Computed values

r2SCAN+rVV10 run on cluster of 5 Re atoms on the bare NiAl(110) surface, before reaction with the surface (remark: this method missed its lab check; the program warned about an electronic state) finished: flat-lying to heaped or upright conversion energy = -0.27 eV
DFT-PBEsol run on Mg_2/θ-TaN(0001) with 1 ML NH occupying the next N sites, before reaction with the surface (remark: the same calculation in r2SCAN+rVV10 missed its lab check; an idealized termination) finished: flat-lying to heaped or upright conversion energy = 1.04 eV
r2SCAN+rVV10 run on cluster of 4 Bi atoms on the bare TiC(100) surface, before reaction with the surface (remark: this method missed its lab check) finished: flat-lying to heaped or upright conversion energy = 1.18 eV
DFT-PBEsol run on Al_5 cluster on the hydroxylated (-111) surface of monoclinic HfO2 with 2.3 nm⁻² terminal OH and 2.3 nm⁻² bridging OH, before reaction with the surface (remark: the same calculation in r2SCAN+rVV10 missed its lab check) finished: flat-lying to heaped or upright conversion energy = -0.88 eV
r2SCAN+rVV10 run on Re_3 cluster on monolayer MoS2, before reaction with the surface (remark: this method missed its lab check; rests on an intact structure that is metastable against reacting with the surface) finished: flat-lying to heaped or upright conversion energy = -0.93 eV
DFT-PBEsol run on 2-atom gold cluster on oxygen-covered W(110) (1/2 monolayer, three-fold hollows, 2×1), before reaction with the surface (remark: the same calculation in r2SCAN+rVV10 missed its lab check) finished: flat-lying to heaped or upright conversion energy = 1.43 eV
DFT-PBEsol run on a 2-atom W cluster on α-cristobalite SiO2(101) with 2.4 OSiMe3 and 2.4 OH per nm², unreacted with the surface (remark: the same calculation in r2SCAN+rVV10 missed its lab check; may include a change of the surface itself; an atom lies within the surface; rests on an intact structure that is metastable against reacting with the surface) finished: flat-lying to heaped or upright conversion energy = 0.04 eV
HSE06+D3(BJ)//r2SCAN+rVV10 run on cluster of 6 Ni atoms on the bare GaN(10-10) surface, before reaction with the surface (remark: the same calculation in r2SCAN+rVV10 missed its lab check; the program warned about an electronic state; the flat form isn't level) finished: flat-lying to heaped or upright conversion energy = 0.26 eV
DFT-PBEsol run on a 6-atom Re cluster on Ir(111), unreacted with the surface (remark: the same calculation in r2SCAN+rVV10 missed its lab check) finished: flat-lying to heaped or upright conversion energy = 0.87 eV
DFT-PBEsol run on a 4-atom Al cluster on β-Si3N4(10-10) with 4.5 NH2 and 4.5 NH per nm², unreacted with the surface (remark: the same calculation in r2SCAN+rVV10 missed its lab check; may include a change of the surface itself) finished: flat-lying to heaped or upright conversion energy = 0.37 eV
DFT-PBEsol run on 4-atom Al cluster on the clean buckled-dimer Si(100)-p(2×2) surface, before reaction with the surface (remark: the same calculation in r2SCAN+rVV10 missed its lab check) finished: flat-lying to heaped or upright conversion energy = 1.88 eV
DFT-PBEsol run on Mg_3 cluster on monolayer MoTe2, before reaction with the surface (remark: the same calculation in r2SCAN+rVV10 missed its lab check; the program warned about an electronic state) finished: flat-lying to heaped or upright conversion energy = 1.16 eV